Task: estimate the r2SCAN+rVV10 result for Na2Ga2Te3S (space group C2).
Answer: hole mass (at 8° from the normal to the bc plane) 0.36 m_e, hole mass (at 8° from c) 0.93 m_e and hole mass (along b) 1.0 m_e

Q: What does r²SCAN give for SrHfZrIr2 (space group I-4m2) (remark: metallic, and in good metals electrons carry most of the heat)?
A: The bulk over shear modulus is 3.72, the longitudinal sound speed is 3.87 km/s, the transverse sound speed is 1.72 km/s, the mean sound speed is 1.94 km/s, the Debye temperature is 204 K and the minimum lattice thermal conductivity is 0.51 W/(m K).

Q: What does r²SCAN give for La2ScPd3Ga4 (space group P-4m2)?
A: The states at the Fermi level is 0.71 per eV per atom.

Task: estimate the r²SCAN result for Sr3LaAl8 (space group R3m).
Answer: electrons per atom (filled shells, La 5d) 2.5, band centre from the Fermi level (filled shells, La 5d) -1.95 eV, electrons per atom (filled shells, La 4f) 0.2, band centre from the Fermi level (filled shells, La 4f) -1.24 eV, electrons per atom (filled shells, Al 3p) 2.4 and band centre from the Fermi level (filled shells, Al 3p) -2.55 eV